With DFT (PBEsol), we obtain for B diffusion along the Σ5 (001) twist grain boundary in fcc Ir (remark: the same calculation in r2SCAN missed its lab check) a segregation energy from its most stable site in bulk Ir (negative if bound) of -1.49 eV.